First-principles data

With r2SCAN, we obtain for an O atom (bonded to 2 In and 1 Zn; 3.42 Å from the defect) at an O vacancy holding one H (charge +1; as H on metal; the missing O was bonded to 2 In and 1 Ga; nearest metals Ga at 1.7 Å, In at 2.1 Å, Zn at 3.3 Å, In at 3.4 Å and In at 3.6 Å) in a-InGaZnO4 at a low density of 4.75 g/cm³ (remark: such values missed their lab check; a learned potential made the glass; includes a lasting rearrangement of the glass) a ¹⁷O NMR quadrupolar coupling parameter C_Q of 4.47 MHz and an EFG asymmetry parameter η of 0.46.